Compound & Symmetry & Method & κL along the highest-κ direction at 300 K (r2SCAN, BTE) [W m⁻¹ K⁻¹] \\
\hline
AgGaSnS4 & I-4 & r2SCAN & 2.62 \\
Sr2LaSbO6 & P21/c & r2SCAN & 2.53 \\